Computed values

1. Ag$_2$SiS$_3$ in P2$_1$/c: DFT (r2SCAN) K$_0$ 42 GPa
2. RhCu2SeS2 in #12: DFT (r2SCAN) plasma energy ħω_p 1.76 eV, rms electron group velocity at E$_F$ 1.94 ×10⁵ m/s, ρλ 32.6 ×10⁻¹⁶ Ω m², lowest free-carrier plasma energy 0.84 eV, ω$_p$,max 2.66 eV, best-axis ρλ 14.7 ×10⁻¹⁶ Ω m²
3. MgNi2Ir in Cmmm, 193Ir Mössbauer spectrum: DFT (r2SCAN) δ(Ir) relative to metallic Ir 0.75 mm/s
4. ZrRuRhPt in Pmmm: DFT (r2SCAN) bare conduction-electron plasma energy E$_p$ 5.92 eV, minimum unscreened ħω_p over polarizations 5.64 eV, energy of the lowest plasmon mode 12.79 eV, −ε′/ε″ (633 nm) 0.11, opaque-surface solar absorptance α$_{sol}$ 38 %, visible light transmittance of a 10 nm film 21 %
5. Ta$_6$W$_5$Mn in Immm: DFT (r2SCAN) avg. Bader vol. (Ta) 15.0 Å3, avg. Bader vol. (W) 19.1 Å3, avg. Bader vol. (Mn) 14.1 Å3
6. CuInGa in P4$_2$/mmc: DFT (r2SCAN) interband imaginary permittivity ε″ at 0.5 eV 51, interband imaginary permittivity ε″ at 0.75 eV 37, interband imaginary permittivity ε″ at 1 eV 26, interband imaginary permittivity ε″ at 1.25 eV 15, interband imaginary permittivity ε″ at 1.5 eV 16, interband imaginary permittivity ε″ at 2 eV 29
7. Rb$_2$Hg$_3$Te$_2$ in C2/m: r²SCAN+rVV10 shifted to the HSE06 gap calculated absorption edge offset above E$_g$ 0.17 eV, direct absorption onset at α = 10 μm⁻¹ 1.49 eV, direct absorption coefficient at 589 nm 24 per μm, ideal solar cell efficiency for a 0.5 μm thick absorber with direct absorption only 19.3 %
8. LaScS$_2$ in R-3m: hybrid DFT (HSE06) calculated band gap 0.0 eV
9. MoFeO4Cl in #129: r²SCAN+U stiffness matrix element C$_{11}$ 128 GPa, stiffness matrix element C$_{12}$ 52.3 GPa, stiffness matrix element C$_{13}$ 23.0 GPa, stiffness matrix element C$_{33}$ 19.7 GPa, stiffness matrix element C$_{44}$ 7.4 GPa, stiffness matrix element C$_{66}$ 36.5 GPa
10. CoRhPd$_2$As$_2$ in P-4m2: DFT (r2SCAN) interband imaginary permittivity ε″ at 3 eV 16, interband imaginary permittivity ε″ at 5 eV 7.7
11. Y$_2$RhAuAl$_4$ in Amm2: DFT (r2SCAN) formation energy from the elements -0.8 eV/atom
12. Ba$_2$Pd$_6$GaSn in C2/m: DFT (r2SCAN) formation energy from the elements -0.6 eV/atom
13. La$_5$O$_4$(SeO$_3$)$_2$Cl$_3$ in C2/m: DFT (r2SCAN) V$_{zz}$ at the Se nucleus -36.5 ×10²¹ V/m², asymmetry parameter of the electric field gradient at Se 0.10
14. Mg$_2$ZrRh$_3$ in P4/mmm: DFT (r2SCAN) formation energy from the elements -0.7 eV/atom
15. Hg$_2$InAlCl$_4$ in Cm: hybrid DFT (HSE06) calculated smallest direct gap 1.15 eV, calculated SOC-corrected band gap 0.82 eV, calculated minimum direct band gap with spin-orbit coupling 0.94 eV
16. KLi4Ag3Cl12 in Im-3: hybrid DFT (HSE06) calculated single-spin-channel band gap 2.27 eV
17. La$_6$P$_2$OSe$_3$ in C2/m: r²SCAN+rVV10 stiffness matrix element C$_{11}$ 173 GPa, stiffness matrix element C$_{12}$ 29.6 GPa, stiffness matrix element C$_{13}$ 36.6 GPa, stiffness matrix element C$_{22}$ 138 GPa, stiffness matrix element C$_{23}$ 72.3 GPa, stiffness matrix element C$_{33}$ 128 GPa
18. Sr$_3$Au$_3$Zn$_8$ in C2/m: DFT (r2SCAN) DOS at the Fermi level 0.41 per eV per atom
19. ZnGeF6 in Fm-3m: DFT (r2SCAN) V$_{zz}$ at the Zn nucleus 0.00 ×10²¹ V/m², V$_{zz}$ at the Ge nucleus 0.00 ×10²¹ V/m², V$_{zz}$ at the F nucleus 18.1 ×10²¹ V/m², asymmetry parameter of the electric field gradient at F 0.00
20. KCuPO$_4$·H$_2$O in P2$_1$/c: DFT (r2SCAN) K$_0$ 30 GPa
21. C$_7$H$_6$ClNO in P2$_1$/c: r²SCAN+rVV10 shifted to the HSE06 gap direct absorption onset at α = 1 μm⁻¹ 3.99 eV, calculated absorption edge offset above E$_g$ 0.01 eV, direct absorption onset at α = 10 μm⁻¹ 4.00 eV, direct absorption coefficient at 589 nm 0.00 per μm, ideal solar cell efficiency for a 0.5 μm thick absorber with direct absorption only 0.0 %
22. MgZr2 in Cmcm: DFT (r2SCAN) lightness (L*) 80, CIELAB red-green coordinate a* 2, yellowness (b*) -1, C* 2
23. La6CoBr10 in P-1: r²SCAN+rVV10 convex hull distance ΔE$_{hull}$ 12 meV per atom, cohesive energy (E$_{coh}$) 4.51 eV/atom, D$_{calc}$ 5.11 g/cm³
24. Sr$_2$NbN$_3$ in Cmc2$_1$: DFT (r2SCAN) bandgap pressure coefficient α$_P$ 41.3 meV/GPa, calculated hydrostatic deformation potential of the gap (dE_g/dlnV) -3.56 eV, calculated derivative of the smallest direct gap with respect to ln V -1.18 eV, bulk modulus (K) 86.2 GPa
25. C$_2$H$_2$F$_3$KO$_4$S in P2$_1$/c: r²SCAN+rVV10 convex hull distance ΔE$_{hull}$ 221 meV per atom, cohesive energy (E$_{coh}$) 4.38 eV/atom, D$_{calc}$ 2.11 g/cm³
26. SrSiN$_2$ in C2/c: DFT (r2SCAN) avg. Bader vol. (Sr) 15.7 Å3, avg. Bader vol. (Si) 3.4 Å3, avg. Bader vol. (N) 16.2 Å3
27. Ag2AuAsTe4 in P2/m: r²SCAN+rVV10 stiffness matrix element C$_{44}$ 28.3 GPa, stiffness matrix element C$_{55}$ 28.9 GPa, stiffness matrix element C$_{66}$ 26.2 GPa, stiffness matrix element C$_{15}$ -2.0 GPa, stiffness matrix element C$_{25}$ 16.8 GPa, stiffness matrix element C$_{35}$ 5.8 GPa
28. beta-Ti3Au in Pm-3n: DFT (r2SCAN) stiffness matrix element C$_{11}$ 265 GPa, stiffness matrix element C$_{12}$ 88.3 GPa, stiffness matrix element C$_{44}$ 69.8 GPa
29. Mo$_4$FeB$_3$ in I4/mcm: DFT (r2SCAN) number of electrons in occupied 4d states per Mo atom 5.1, centroid of the occupied Mo 4d PDOS (E$_F$ = 0) -3.42 eV, number of electrons in occupied 3d states per Fe atom 6.6, centroid of the occupied Fe 3d PDOS (E$_F$ = 0) -3.20 eV, number of electrons in occupied 2p states per B atom 2.5, centroid of the occupied B 2p PDOS (E$_F$ = 0) -4.45 eV
30. SrIr2Si2 in Fddd: DFT (r2SCAN) avg. Im ε$_{inter}$ for λ from 800 to 2500 nm 23
31. La$_2$CuN$_2$ in I4/mmm: DFT (r2SCAN) DOS at the Fermi level 0.30 per eV per atom
32. AgTlK2Cl6 in #14: r²SCAN+rVV10 V$_{zz}$ at the K nucleus -0.59 ×10²¹ V/m², asymmetry parameter of the electric field gradient at K 0.23, K NQCC (absolute value) 0.862 MHz, highest nuclear quadrupole resonance frequency of potassium 0.435 MHz, V$_{zz}$ at the Tl nucleus 2.95 ×10²¹ V/m², asymmetry parameter of the electric field gradient at Tl 0.42